DFT results

Ta4VMo (I4/mmm, No. 139) by MACE-MPA-0 (machine-learned potential) => average volume per atom 17.1 Å³/atom
chalcopyrite Ga0.5Al0.5As(110) surface, 18.0 Å film by r²SCAN => calculated minimum direct band gap 1.693 eV
Hf2Ti3CN4 (I4mm, No. 107) by PET-OMat-S (machine-learned potential) => bulk elastic modulus 245 GPa
Pt4Ti3PdSi2Ge2 (I4mm, No. 107) by GGA-PBEsol => average volume per atom 15.4 Å³/atom
Mg4SiGeO8 (P3m1) by r²SCAN => bulk elastic modulus 122 GPa
Nb3CAs (Cmcm, No. 63) by r²SCAN => ΔHf -0.70 eV atom⁻¹
PtGaGe (F-43m, No. 216), neutral antisite Ge on the Ga sublattice (GeGa), 24-atom cell, from the pure elements by GGA-PBEsol => formation energy E_f 0.30 eV
Co3Si (Pmmn), (100) surface, 4.0 Å film by HSE => magnetic moment per atom 1.50 μB per atom